Computed values

GGA-PBEsol predicts that cubic Ba$_2$TiSnO$_6$ [Fm$\bar{3}$m] (at p = 4 GPa) has a calculated smallest direct gap of 3.216 eV.

B3LYP predicts that orthorhombic KScZr$_2$O$_6$ [Amm2] has a calculated smallest direct gap of 5.709 eV.

GGA-PBE gives tetragonal ordered Sn$_{0.75}$Ge$_{0.25}$O$_2$ [I$\bar{4}$2m] (with the lattice vectors of Zr$_3$GeO$_8$) a calculated smallest direct gap of 1.068 eV.

SCC-DFTB (tight binding) gives R8 Si [R-3] (+2% biaxial strain in the (0001) plane, other dimensions held) a calculated smallest direct gap of 0.769 eV. In the lab, unstrained Si (Fd-3m) shows a smallest direct gap of 3.48 eV.

HSE06@PBE gives orthorhombic SrPbZr$_2$O$_6$ [Pmm2] a calculated smallest direct gap of 5.018 eV.

DFT-LDA predicts that trigonal HfSn$_3$S$_7$Se [P3m1] (at p = 3 GPa) has a calculated smallest direct gap of 0.945 eV.

HSE gives PbFCl-type SrFBr (under uniaxial strain of -3% in the [110] direction, other dimensions fixed) a calculated smallest direct gap of 6.460 eV.

GGA-PBEsol predicts that tetragonal ordered Ga$_{0.75}$Al$_{0.25}$As [P$\bar{4}$m2] has a calculated smallest direct gap of 0.739 eV. In experiments on Ga0.75Al0.25As (alloy, F-43m), the band gap is 1.81 eV (film, 300 K, direct, reflectivity).

PBEsol+D3 predicts that monoclinic Mg$_3$Cd$_4$SeTe$_6$ [Cm] (under biaxial strain of +2% in the (001) plane) has a calculated smallest direct gap of 1.326 eV.

MS2 gives potassium chloride (-3.6% biaxial strain in (001), no Poisson relaxation) a calculated smallest direct gap of 5.924 eV. In experiments on unstrained KCl (Fm-3m), the band gap is 8.68 eV (from Wannier series limit, n=1 and 2 lines, optical exciton series).

HSE06@PBE gives tetragonal SrC2 [I4/mmm] (+2% uniaxial strain along [001]) a calculated smallest direct gap of 3.725 eV.

GGA-PBE gives monoclinic ordered Na$_3$Ta$_{0.5}$Nb$_{0.5}$O$_8$ [C2] a calculated smallest direct gap of 2.714 eV.